Simulation summary

## In5As2Sb3 (space group C2/m), neutral In interstitial, 30-atom cell
r2SCAN-L results
DOS within ~0.4 eV of E<sub>F</sub>: 0.447 states/eV per atom

## trigonal Y<sub>3</sub>AsS<sub>2</sub> (space group P-3m1), (10-10) facet, 3.4 Å film
SOGGA results
remark: doubtful: it includes the strain energy of another functional's geometry
E<sub>surf</sub>: 1.31 J/m²

## orthorhombic BiCuCa (space group Pnma), (010) facet, 11.5 Å film
MS1 results
remark: doubtful: the gap is so narrow that the bands may be crossed or inverted
theoretical E<sub>gap</sub>: 0.13 eV

## tetragonal Mo<sub>4</sub>W<sub>2</sub>Ta (space group I4mm), (110) facet, 11.1 Å film
vdW-DF2 results
remark: doubtful: it includes the strain energy of another functional's geometry
E<sub>surf</sub>: 2.48 J/m²

## CuAgHgSiSe2Te2 (space group Aem2)
DFT (PBEsol) results
formation enthalpy: -0.15 eV/atom

## orthorhombic Cd<sub>2</sub>MgS<sub>3</sub> (space group Cmc2<sub>1</sub>), (010) facet, 10.6 Å film
HSE12s results
theoretical lowest direct band-gap energy E<sub>dir</sub>: 3.061 eV

## monoclinic PdPt<sub>2</sub>Fe<sub>3</sub> (space group P2/m)
DFT (PBEsol) results
cell parameter a: 4.577 Å
lattice parameter b: 2.678 Å
lattice parameter c: 6.522 Å
mass per unit volume: 13.80 g/cm3
mean nearest-neighbour (NN) spacing: 2.633 Å
angle β between the conventional lattice vectors a and c: 91.19 deg

## tetragonal Nb<sub>4</sub>O<sub>5</sub> (space group P4<sub>2</sub>/nmc)
BLYP results
DOS within ~0.4 eV of E<sub>F</sub>: 0.334 states/eV per atom

## tetragonal BiMnNa (space group P4/nmm), neutral H at an interstitial site (H<sub>i</sub>), 24-atom cell
mBEEF results
theoretical energy gap between occupied and unoccupied states: 0.000 eV

## RbAuI4O12 (space group C2), Sn substituting for I (site 1 of 2), 1 in 8
DFT (PBEsol) results
ΔE<sub>sub</sub>: -0.93 eV

## tetragonal Al<sub>2</sub>In<sub>2</sub>TiHf<sub>3</sub> (space group I4mm)
r2SCAN+rVV10+SOC results
atomic volume: 19.1 A^3/atom

## tetragonal SnAu<sub>3</sub>Sb<sub>2</sub> (space group I4/mmm)
HSE06 hybrid DFT results
remark: doubtful: it includes the strain energy of another functional's geometry
formation enthalpy: -0.02 eV/atom

## monoclinic SnHg<sub>4</sub>Sr<sub>6</sub>Ge<sub>3</sub> (space group C2)
DFT (PBEsol) results
mean Sn–neighbor distance (2 nearest neighbors): 2.812 Å
mean Ge–neighbor distance (2 nearest neighbors): 2.673 Å

## trigonal Sn<sub>3</sub>Zr<sub>2</sub>S<sub>10</sub> (space group P-3m1), substitutional Al impurity at the Sn site (Al<sub>Sn</sub>) (site 2 of 2), 1 in 9
DFT-LDA results
remark: doubtful: it includes the strain energy of another functional's geometry
ΔE<sub>sub</sub>: -0.85 eV

## monoclinic VTiO<sub>4</sub> (space group P2<sub>1</sub>/m), (010) facet, 7.3 Å film
DFT (PBEsol) results
EA: 5.04 eV

## cubic PdLuLiGe (space group F-43m), substitutional Zr impurity at the Lu site (Zr<sub>Lu</sub>), 1 in 8
HSE06 hybrid DFT results
theoretical largest energy gap near the Fermi level: 0.596 eV
theoretical energy gap between occupied and unoccupied states: 0.000 eV